Ce₇FeBr₁₂ (R-3, No. 148)
functional: r2SCAN+rVV10
energy above the ground-state hull: 16 meV atom⁻¹
atomization energy per atom: 4.42 eV/atom
density ρ: 4.91 g/cm³

RaGa₂As₂O₇ (R32, No. 155)
functional: r2SCAN shifted to the HSE06 gap
n(E ⊥ c) at 589 nm: 1.79
refractive index along the c axis at 589 nm: 1.73

ZrNbB₃ (Cmcm, No. 63)
functional: DFT (r2SCAN)
absolute value of the nuclear quadrupole coupling constant of niobium: 43.7 MHz
highest zero-field quadrupole resonance frequency of the Nb nuclei: 7.28 MHz

Tl₂CaCoF₆ (R-3m, No. 166)
functional: r2SCAN+U shifted to the HSE06 gap
n∞: 1.76
high-frequency dielectric constant: 3.09
index of refraction at 589 nm: 1.79
constringence: 35
direct absorption onset at α = 1 μm⁻¹: 5.44 eV
computed absorption onset relative to the band gap: 1.22 eV

K3LaCe2S6 (C2/m)
functional: r2SCAN+rVV10 shifted to the HSE06 gap
n∞: 2.00
high-frequency dielectric constant: 4.00
index of refraction at 589 nm: 2.06
optical anisotropy Δn in the long-wavelength limit: 0.103
double refraction for 589 nm light: 0.120
constringence: 23

Ca₂MgScSe₄ (P2/m, No. 10)
functional: DFT (r2SCAN)
small-sphere absorption in water over the 400–700 nm range: 2.8 μm²/μm³
small-sphere absorption in water over the 700–1350 nm range: 13 μm²/μm³

FeCo₃ (Pm-3m, No. 221)
functional: DFT (r2SCAN)
Fe 3d contribution to N(EF) in states per eV per Fe atom: 0.35
Co 3d contribution to N(EF) in states per eV per Co atom: 0.47

CsHoBeS₃ (Cmcm, No. 63)
functional: r2SCAN+rVV10 shifted to the HSE06 gap
n∞: 2.12
high-frequency dielectric constant: 4.51
index of refraction at 589 nm: 2.20
optical anisotropy Δn in the long-wavelength limit: 0.087
double refraction for 589 nm light: 0.107
constringence: 20

RbPbBr₃ (Cmcm, No. 63)
functional: hybrid DFT (HSE06)
computed band gap Eg: 3.5 eV

MgFe₆Ga₆ (Immm, No. 71)
functional: DFT (r2SCAN)
mean atomic volume: 14 Å³ per atom

RbKBeBr4 (P21/m)
functional: r2SCAN+rVV10
4p orbital population per Rb atom (occupied states): 6.0
occupied Rb 4p band center relative to the valence band maximum: -9.18 eV
3p orbital population per K atom (occupied states): 6.0
occupied K 3p band center relative to the valence band maximum: -11.82 eV
4p orbital population per Br atom (occupied states): 5.5
occupied Br 4p band center relative to the valence band maximum: -1.18 eV

Cs₂VF₆ (Immm, No. 71)
functional: r2SCAN+U
band gap pressure coefficient: -17.3 meV/GPa
computed band-gap deformation potential dE_g/d ln V: 0.31 eV
computed direct-gap volume deformation potential aV: 0.23 eV
log-log slope of magnetic moment versus volume: 0.01
inverse volume compressibility: 17.9 GPa